First-principles data

With LDA, we obtain for monoclinic ordered Pb3Sn2Se0.5S1.5Te3 (space group C2) a formation energy from the elements of -0.37 eV per atom.